Simulation summary

In4PAs3 [Cm], (010) surface, 10.7 Å film
functional: rMS-RPBEl
remark: doubtful: it includes the strain energy of another functional's geometry
surface energy: 0.4 J/m2

(001)-oriented ordered Sn₀.₅Ge₀.₅O₂ surface [Pmmm], 9.8 Å thin film
functional: BEEF-vdW
remark: doubtful: it includes the strain energy of another functional's geometry
surface energy: 1.0 J/m2

SnSeTe [Pnma], (010) surface, 4.0 Å film
functional: rev-vdW-DF2
remark: doubtful: it includes the strain energy of another functional's geometry
surface energy: 0.3 J/m2

(112̄0)-oriented ordered Mg₂IrGe₀.₅Si₀.₅ surface [P6̄m2], 4.2 Å thin film
functional: DFT-r2SCAN
surface energy: 1.3 J/m2

(100)-oriented ordered Ta₀.₁₂₅Nb₀.₈₇₅ surface [I4/mmm], 9.2 Å thin film
functional: DFT-HSE06
remark: doubtful: it includes the strain energy of another functional's geometry
surface energy: 2.3 J/m2

Ni2SeTe2 [P-1], (001) surface, 9.9 Å film
functional: HSEsol
remark: doubtful: it includes the strain energy of another functional's geometry
surface energy: 0.0 J/m2

(010)-oriented HfPt₃Pd₄ surface [Immm], 9.9 Å thin film
functional: DFT (LDA)
remark: doubtful: it includes the strain energy of another functional's geometry
surface energy: 2.5 J/m2

(100)-oriented Ti₅In₂Sn surface [I4/mmm], 4.1 Å thin film
functional: HISS
remark: doubtful: it includes the strain energy of another functional's geometry
surface energy: 1.7 J/m2

(001)-oriented ordered PbS₀.₂Se₀.₄Te₀.₄ surface [Immm], 11.0 Å thin film
functional: DFT-r2SCAN
surface energy: 0.5 J/m2

(001)-oriented CsHg₂GaSe₄ surface [I222], 9.1 Å thin film
functional: DFT (LDA)
remark: doubtful: it includes the strain energy of another functional's geometry
surface energy: 0.2 J/m2

(100)-oriented Mg₂IrSi₂ surface [P4/mbm], 6.2 Å thin film
functional: DFT-PBEsol
surface energy: 1.6 J/m2

(001)-oriented LiCaAs surface [Pnma], 3.9 Å thin film
functional: DFT-HSE06
surface energy: 0.7 J/m2

(010)-oriented Sr₃Pd₂Sn₃ surface [C2/m], 11.7 Å thin film
functional: DFT-r2SCAN
surface energy: 1.1 J/m2

(110)-oriented W₂IrPt surface [P4/mmm], 3.9 Å thin film
functional: r2SCAN+rVV10+SOC
surface energy: 3.4 J/m2

Ca3PdNi [P21/m], (010) surface, 6.2 Å film
functional: DFT-r2SCAN
surface energy: 0.7 J/m2

(112̄0)-oriented MgAcReO₆ surface [P312], 7.9 Å thin film
functional: DFT-r2SCAN
surface energy: 1.0 J/m2

(100)-oriented Sr₂Cu₂Zn surface [Immm], 8.5 Å thin film
functional: DFT-HSE06
remark: doubtful: it includes the strain energy of another functional's geometry
surface energy: 0.7 J/m2

MgScHfFe [P4mm], (110) surface, 6.5 Å film
functional: HSE12+SOC
remark: doubtful: it includes the strain energy of another functional's geometry
surface energy: 1.6 J/m2

Sc4PtNi2Au [R-3m], (11-20) surface, 4.6 Å film
functional: r2SCAN+rVV10
remark: doubtful: it includes the strain energy of another functional's geometry
surface energy: 1.5 J/m2

(110)-oriented CaSn₂S₃ surface [I4/mmm], 11.4 Å thin film
functional: optPBE-vdW
remark: doubtful: it includes the strain energy of another functional's geometry
surface energy: 0.3 J/m2

(001)-oriented SrCuS₂ surface [Cmcm], 9.0 Å thin film
functional: DFT-HSE06
remark: doubtful: it includes the strain energy of another functional's geometry
surface energy: 0.5 J/m2

(100)-oriented ScPd₂Cu surface [I4/mmm], 8.0 Å thin film
functional: HSEsol
remark: doubtful: it includes the strain energy of another functional's geometry
surface energy: 1.8 J/m2

(110)-oriented RhPdAgIn surface [F4̄3m], 6.7 Å thin film
functional: DFT-r2SCAN
surface energy: 1.4 J/m2

(101̄0)-oriented Mg₄Rh₂PtAu surface [R3̄m], 5.1 Å thin film
functional: DFT-r2SCAN
surface energy: 1.7 J/m2